| formula | case | functional | remark | adiabatic electron affinity [eV] | anion vertical detachment energy [eV] |
|---|---|---|---|---|---|
| gaseous TiCpBr | name: bromo(cyclopentadienyl)titanium | CCSD(T)//ωB97X-D3(BJ) | not checked against measurements; a ground state's spin is unsure | 0.61 | 0.65 |